Simulation summary

Within MACE-MPA-0 (machine-learned potential), KLuTe2 (P63/mmc, No. 194) is found to have a lowest optical phonon at the zone centre (negative if imaginary) of 21.42 cm⁻¹.
Within vdW-DF-cx, double perovskite Sr2NiWO6 (I4/m, No. 87) (ε_[001] = -1%, uniaxial) (remark: doubtful) is found to have a hole mass (harmonic mean over directions) of 0.718 m_e.
Within r²SCAN, NaRhS2 (R3m, No. 160) is found to have an elastic constant C13 of 41.23 GPa, an elastic constant C33 of 102.6 GPa, an elastic constant C44 of 17.47 GPa, a Poisson's ratio (Hill average) of 0.315, a longitudinal speed of sound in a polycrystal of 5.154 km/s and a transverse speed of sound in a polycrystal of 2.680 km/s.
Within GGA-PBEsol, BaSrZr2O6 (Pmm2, No. 25) (remark: doubtful) is found to have a hole mass (harmonic mean over directions) of 1.381 m_e.